First-principles data

DFT (r2SCAN) predicts that an O atom (bonded to 1 In, 1 Ga and 1 Zn; 3.56 Å from the defect) at an O vacancy (charge +2; the missing O was bonded to 2 In and 1 Ga; nearest metals In at 1.4 Å, In at 2.5 Å, Zn at 2.9 Å, Ga at 3.0 Å and Zn at 3.3 Å) in amorphous indium gallium zinc oxide with an atomic ratio of In:Ga:Zn = 5:1:3 (remark: such values missed their lab check; a learned potential made the glass; includes a lasting rearrangement of the glass) has a C_Q (e²qQ/h) of ¹⁷O of 5.05 MHz and an EFG asymmetry parameter η of 0.23. DFT (r2SCAN) predicts that an O atom (bonded to 3 In and 1 Zn; 2.91 Å from the defect) at interstitial H (charge -1; as a hydroxyl; nearest metals Ga at 2.3 Å, Zn at 2.6 Å, In at 2.7 Å, Ga at 2.8 Å and In at 2.8 Å) in amorphous indium gallium zinc oxide with an atomic ratio of In:Ga:Zn = 3:1:2 (remark: such values missed their lab check; a learned potential made the glass; it may ionize in a larger cell; metals trap two of the electrons, and in HSE06 such forms are almost never as stable as charge +1) has a C_Q (e²qQ/h) of ¹⁷O of -3.06 MHz and an EFG asymmetry parameter η of 0.32. HSE06 on r2SCAN geometries gives an O atom (bonded to 4 In; 3.13 Å from the defect) at an O vacancy holding two H (charge +2; as one H on metal and a hydroxyl; the missing O was bonded to 4 In; nearest metals In at 1.9 Å, In at 2.4 Å, In at 2.5 Å, In at 2.9 Å and Zn at 3.5 Å) in amorphous In-Zn-O with In:Zn = 2:1 (remark: such values missed their lab check; a learned potential made the glass; the sign means little, as η is near 1) a C_Q (e²qQ/h) of ¹⁷O of 2.64 MHz. LAK on r2SCAN geometries predicts that an O atom (bonded to 2 In and 2 Zn; 2.64 Å from the defect) at an O vacancy (charge +2; the missing O was bonded to 1 In and 3 Zn; nearest metals Zn at 2.2 Å, In at 2.3 Å, Zn at 2.3 Å, Zn at 2.9 Å and Zn at 3.7 Å) in amorphous indium gallium zinc oxide with an atomic ratio of In:Ga:Zn = 5:1:6 (remark: such values missed their lab check; a learned potential made the glass; includes a lasting rearrangement of the glass) has a C_Q (e²qQ/h) of ¹⁷O of 2.57 MHz. HSE06 on r2SCAN geometries gives an O atom (neighbours Ga at 1.87 Å (which has 4 O), Ga at 1.88 Å (4 O), Ga at 1.92 Å (4 O); 2.9 Å from the defect) at an O vacancy (charge 0; the missing O was bonded to 1 In and 2 Ga; nearest metals Ga at 1.6 Å, In at 1.7 Å, Ga at 2.8 Å, Ga at 3.2 Å and Ga at 3.6 Å) in amorphous indium gallium zinc oxide with an atomic ratio of In:Ga:Zn = 2:3:1 (remark: such values missed their lab check; a learned potential made the glass; includes a lasting rearrangement of the glass) a C_Q (e²qQ/h) of ¹⁷O of 4.11 MHz and an EFG asymmetry parameter η of 0.05. DFT (r2SCAN) gives an O atom (bonded to 4 Zn; 2.47 Å from the defect) at an O vacancy holding one H (charge -1; as H on metal; the missing O was bonded to 2 In and 1 Zn; nearest metals Zn at 1.9 Å, In at 2.1 Å, In at 2.2 Å, Zn at 2.6 Å and Zn at 2.9 Å) in amorphous In-Zn-O with In:Zn = 1:3 (remark: such values missed their lab check; a learned potential made the glass; it may ionize in a larger cell; metals trap two of the electrons, and in HSE06 such forms are almost never as stable as charge +1; the sign means little, as η is near 1) a C_Q (e²qQ/h) of ¹⁷O of 2.51 MHz and an EFG asymmetry parameter η of 0.98. LAK on r2SCAN geometries predicts that an O atom (bonded to 2 In and 1 Zn; 3.20 Å from the defect) at interstitial H (charge +1; as a hydroxyl; nearest metals Ga at 2.3 Å, Ga at 2.6 Å, In at 2.8 Å, Zn at 2.9 Å and In at 3.0 Å) in amorphous InGaZnO4 (cooled at 3 K/ps) (remark: such values missed their lab check; a learned potential made the glass; includes a lasting rearrangement of the glass) has a C_Q (e²qQ/h) of ¹⁷O of 4.83 MHz. LAK on r2SCAN geometries gives an O atom (bonded to 1 In and 2 Ga; 2.88 Å from the defect) at interstitial H (charge +1; as a hydroxyl; nearest metals Ga at 2.3 Å, Ga at 2.7 Å, In at 2.7 Å, Ga at 2.8 Å and Ga at 2.9 Å) in amorphous In-Ga-O with In:Ga = 1:2 (remark: such values missed their lab check; a learned potential made the glass; includes a lasting rearrangement of the glass) a C_Q (e²qQ/h) of ¹⁷O of 5.55 MHz. HSE06 on r2SCAN geometries gives an O atom (bonded to 1 In and 2 Ga at 1.84 to 2.17 Å) in amorphous In-Ga-O with In:Ga = 1:5 (defect-free, quenched sample 3) (remark: such values missed their lab check; a learned potential made the glass) a C_Q (e²qQ/h) of ¹⁷O of 5.77 MHz. DFT (r2SCAN) predicts that an O atom (bonded to 3 In and 1 Zn at 1.90 to 2.35 Å) in amorphous indium gallium zinc oxide with an atomic ratio of In:Ga:Zn = 3:1:1 (defect-free, quenched sample 7) (remark: such values missed their lab check; a learned potential made the glass; the sign means little, as η is near 1) has a C_Q (e²qQ/h) of ¹⁷O of 3.15 MHz and an EFG asymmetry parameter η of 0.96. DFT (r2SCAN) gives an O atom (bonded to 1 Ga and 3 Zn; 2.74 Å from the defect) at an O vacancy holding one H (charge +1; as H on metal; the missing O was bonded to 2 Ga and 1 Zn; nearest metals Ga at 1.7 Å, Zn at 2.0 Å, Ga at 2.9 Å, Zn at 3.1 Å and Ga at 3.4 Å) in amorphous Ga-Zn oxide (Ga:Zn = 1:5) (remark: such values missed their lab check; a learned potential made the glass) a C_Q (e²qQ/h) of ¹⁷O of 2.53 MHz and an EFG asymmetry parameter η of 0.12. DFT (r2SCAN) predicts that an O atom (bonded to 2 In, 1 Ga and 1 Zn; to 2 In and 1 Zn without the defect; 2.85 Å from the defect) at interstitial H (charge +1; as a hydroxyl; nearest metals Zn at 2.4 Å, Zn at 2.5 Å, In at 2.5 Å, Ga at 2.7 Å and In at 2.7 Å) in amorphous indium gallium zinc oxide with an atomic ratio of In:Ga:Zn = 2:1:3 (remark: such values missed their lab check; a learned potential made the glass; includes a lasting rearrangement of the glass) has a C_Q (e²qQ/h) of ¹⁷O of -2.33 MHz and an EFG asymmetry parameter η of 0.72. DFT (r2SCAN) predicts that an O atom (bonded to 2 Ga and 1 Zn; to 2 Ga and 2 Zn without the defect; 2.85 Å from the defect) at interstitial H (charge -1; as a hydroxyl; nearest metals Zn at 2.3 Å, Zn at 2.4 Å, Ga at 2.6 Å, Zn at 2.8 Å and Ga at 3.1 Å) in amorphous In-Ga-Zn oxide (In:Ga:Zn = 1:2:1) (remark: such values missed their lab check; a learned potential made the glass; metals trap two of the electrons, and in HSE06 such forms are almost never as stable as charge +1) has a C_Q (e²qQ/h) of ¹⁷O of 5.32 MHz and an EFG asymmetry parameter η of 0.28. LAK on r2SCAN geometries predicts that an O atom (bonded to 1 Ga and 2 Zn; to 1 In, 1 Ga and 2 Zn without the defect; 3.36 Å from the defect) at an O vacancy with one H 2.1 Å away (charge -1; as H on metal; the missing O was bonded to 3 In and 1 Zn; the metals nearest to the vacant site are Zn at 1.7 Å, In at 1.7 Å, In at 2.1 Å, In at 2.6 Å and Zn at 3.6 Å) in amorphous indium gallium zinc oxide with an atomic ratio of In:Ga:Zn = 2:1:2 (remark: such values missed their lab check; a learned potential made the glass; it may ionize in a larger cell; metals trap two of the electrons, and in HSE06 such forms are almost never as stable as charge +1; the sign means little, as η is near 1) has a C_Q (e²qQ/h) of ¹⁷O of 2.57 MHz. HSE06 on r2SCAN geometries gives an O atom (bonded to 2 Ga and 1 Zn; 3.91 Å from the defect) at interstitial H (charge -1; as a hydroxyl; nearest metals Zn at 2.4 Å, Ga at 2.5 Å, Ga at 2.6 Å, Zn at 2.6 Å and Ga at 2.9 Å) in amorphous Ga-Zn-O with Ga:Zn = 1:1 (remark: such values missed their lab check; a learned potential made the glass; metals trap two of the electrons) a C_Q (e²qQ/h) of ¹⁷O of 5.47 MHz. LAK on r2SCAN geometries predicts that an O atom (bonded to 1 In and 2 Ga; 2.63 Å from the defect) at interstitial H (charge -1; as a hydroxyl; nearest metals Ga at 2.6 Å, Ga at 2.6 Å, In at 2.6 Å, Ga at 2.6 Å and In at 2.7 Å) in amorphous indium gallium zinc oxide with an atomic ratio of In:Ga:Zn = 3:2:1 (remark: such values missed their lab check; a learned potential made the glass; it may ionize in a larger cell; metals trap two of the electrons, and in HSE06 such forms are almost never as stable as charge +1) has a C_Q (e²qQ/h) of ¹⁷O of 5.07 MHz. HSE06 on r2SCAN geometries gives an O atom (bonded to 3 In at 2.06 to 2.15 Å) in amorphous In-Ga-O with In:Ga = 2:1 (defect-free, quenched sample 6) (remark: such values missed their lab check; a learned potential made the glass) a C_Q (e²qQ/h) of ¹⁷O of 3.84 MHz. DFT (r2SCAN) predicts that an O atom (bonded to 3 In; 3.55 Å from the defect) at an O vacancy (charge 0; the missing O was bonded to 4 In; nearest metals In at 1.7 Å, In at 2.2 Å, In at 2.4 Å, In at 2.8 Å and In at 3.3 Å) in amorphous In-Ga-O with In:Ga = 3:1 (remark: such values missed their lab check; a learned potential made the glass; it may ionize in a larger cell) has a C_Q (e²qQ/h) of ¹⁷O of 6.58 MHz and an EFG asymmetry parameter η of 0.37. HSE06 on r2SCAN geometries gives an O atom (bonded to 3 In and 1 Zn; 2.83 Å from the defect) at an O vacancy (charge 0; the missing O was bonded to 2 In and 2 Zn; nearest metals In at 1.4 Å, Zn at 1.7 Å, In at 2.6 Å, Zn at 2.7 Å and Zn at 3.0 Å) in amorphous In-Zn-O with In:Zn = 1:1 (remark: such values missed their lab check; a learned potential made the glass; it may ionize in a larger cell) a C_Q (e²qQ/h) of ¹⁷O of -3.71 MHz. LAK on r2SCAN geometries gives an O atom (bonded to 3 Ga; 3.62 Å from the defect) at an O vacancy with one H 3.0 Å away (charge -1; as H on metal; the missing O was bonded to 2 Ga and 2 Zn; the metals nearest to the vacant site are Ga at 1.1 Å, Ga at 1.7 Å, Zn at 2.5 Å, Ga at 3.2 Å and Zn at 3.4 Å) in amorphous Ga-Zn oxide (Ga:Zn = 2:1) (remark: such values missed their lab check; a learned potential made the glass; metals trap two of the electrons; includes a lasting rearrangement of the glass) a C_Q (e²qQ/h) of ¹⁷O of 5.83 MHz. HSE06 on r2SCAN geometries predicts that an O atom (bonded to 1 In and 2 Zn at 1.91 to 2.12 Å) in amorphous indium gallium zinc oxide with an atomic ratio of In:Ga:Zn = 4:1:1 (defect-free, quenched sample 6) (remark: such values missed their lab check; a learned potential made the glass) has a C_Q (e²qQ/h) of ¹⁷O of 5.41 MHz. DFT (r2SCAN) gives an O atom (bonded to 1 Ga and 2 Zn at 1.78 to 2.31 Å) in amorphous In-Ga-Zn oxide (In:Ga:Zn = 1:3:6) (defect-free, quenched sample 6) (remark: such values missed their lab check; a learned potential made the glass; the sign means little, as η is near 1) a C_Q (e²qQ/h) of ¹⁷O of 4.36 MHz and an EFG asymmetry parameter η of 0.96. HSE06 on r2SCAN geometries gives an O atom (bonded to 1 In, 1 Ga and 1 Zn; 3.86 Å from the defect) at an O vacancy (charge +2; the missing O was bonded to 3 Ga; nearest metals Ga at 1.7 Å, Ga at 2.3 Å, Ga at 2.3 Å, Ga at 3.4 Å and Ga at 3.6 Å) in amorphous indium gallium zinc oxide with an atomic ratio of In:Ga:Zn = 1:4:1 (remark: such values missed their lab check; a learned potential made the glass) a C_Q (e²qQ/h) of ¹⁷O of 5.54 MHz. DFT (r2SCAN) gives an O atom (bonded to 1 Ga and 2 Zn; 2.65 Å from the defect) at an O vacancy holding two H (charge 0; as two H on metals; the missing O was bonded to 2 In and 2 Zn; nearest metals In at 2.0 Å, Zn at 2.1 Å, Zn at 2.2 Å, In at 2.9 Å and Ga at 3.1 Å) in amorphous indium gallium zinc oxide with an atomic ratio of In:Ga:Zn = 1:1:4 (remark: such values missed their lab check; a learned potential made the glass) a C_Q (e²qQ/h) of ¹⁷O of 4.78 MHz and an EFG asymmetry parameter η of 0.19.